First-principles data

| Crystal | Symmetry | Functional | Remark | Heat of formation [eV per atom] |
|---|---|---|---|---|
| TiNb$_4$AlC$_2$ | P$\bar{6}$m2 | HSE06 | - | -0.53 |
| Al$_5$N$_3$O$_3$ | Pmm2 | SOGGA | - | -2.04 |
| ZrNi$_2$As$_2$ | P$\bar{3}$m1 | LDA | - | -0.70 |
| η-Hf$_3$N$_2$ | - | PET-OMat-S (machine-learned potential) | - | -1.51 |
| TiAg$_2$In | Fm$\bar{3}$m | SCAN | - | -0.05 |
| Cu$_7$In | Fm$\bar{3}$m | PET-MAD-S 1.6 (machine-learned potential) | - | 0.05 |
| FrCdI3 | Pm-3m | LDA+SOC | - | -1.21 |
| InAgSeTe | R$\bar{3}$m | PBEsol | - | -0.23 |
| Zn$_3$Hg$_3$Se$_5$Te | P3m1 | AM05 | - | -0.38 |
| Mg7In | Fm-3m | LDA | - | -0.04 |
| Ta2SiC | R-3m | r2SCAN | - | -0.40 |
| ordered Zr$_2$Ge$_{0.5}$Si$_{0.5}$ | I422 | PET-MAD-S 1.6 (machine-learned potential) | - | -0.82 |
| BeOsSn | I4mm | HSE06 | - | -0.08 |
| BaGa$_2$O$_4$ | P2$_1$ | HSE06 | - | -2.32 |
| Li2GaAlSe2S2 | C2 | PBEsol | - | -1.05 |
| LaYCu2S4 | P-3m1 | r2SCAN | - | -1.53 |
| ordered Ba$_{0.375}$Sr$_{0.625}$Sn$_2$ | Pm | AM05 | doubtful: it includes the strain energy of another functional's geometry | -0.51 |
| K$_2$AgSb | Cmcm | MACE-MPA-0 (machine-learned potential) | - | -0.42 |
| TiMoGe2Si2 | Amm2 | r²SCAN+SOC | - | -0.26 |
| TiNbN$_2$ | Pmma | MS-B86bl | - | -1.28 |
| CuAlSSe | Cc | WC | doubtful: it includes the strain energy of another functional's geometry | -0.72 |
| IrCuAl2 | Cmme | r²SCAN+D3(BJ) | - | -0.73 |
| Hf3TaBi2P2 | P3m1 | PET-OMAD-S (machine-learned potential) | - | -0.72 |
| ordered In$_{0.75}$Al$_{0.25}$P$_{0.625}$As$_{0.375}$ | Cm | vdW-DF3-opt2 | doubtful: it includes the strain energy of another functional's geometry | -0.28 |